Q: What does r2SCAN-D4/SMD//B3LYP-D4 give for the aqueous cleavage of the Si-O bond of SiF-O at a corner of the prism Si6O9, on the edge between its two triangles, whose other corners bear H (a cluster model of SiO2) by acid hydrolysis with H3O⁺ (3 further explicit waters, etchant at 1 mol/L, associative path) (remark: this method missed its lab check; a structure keeps a stray imaginary mode; probably too high, as the hydronium must stay beside the bond)?
A: The Gibbs energy of the fourth transition state relative to the separated reactants (Si-O breaks, 25 °C) is 102.0 kJ/mol.